nickel interstitial in amorphous ZrO2, net charge 0, mean of the cells by r2SCAN meta-GGA (remark: a learned potential made the glass) → Bader charge of Ni in the initial state of the migration 0.24 e, net spin moment at the initial site of the migration path 0.0 μB, nearest-neighbor distance of Ni in the initial state of migration 1.85 Å, E_strain of the glass (initial state of migration) 0.96 eV
nickel interstitial in amorphous MgAl2O4, net charge 0, mean of the cells by r2SCAN meta-GGA (remark: a learned potential made the glass) → Bader charge of Ni in the initial state of the migration -0.04 e, net spin moment at the initial site of the migration path 0.0 μB, nearest-neighbor distance of Ni in the initial state of migration 1.86 Å, E_strain of the glass (initial state of migration) 0.84 eV